Calculated properties

[transition-state theory on r²SCAN+rVV10] single Mo adatom on the Ta(100) surface (remark: this method missed its lab check on barriers): hop frequency per pathway in the easiest direction at 25 °C = 2e-10 s⁻¹, hop frequency per pathway in the easiest direction at 100 °C = 6e-06 s⁻¹, hop frequency per pathway in the easiest direction at 250 °C = 0.76 s⁻¹, hop frequency per pathway in the easiest direction at 400 °C = 520 s⁻¹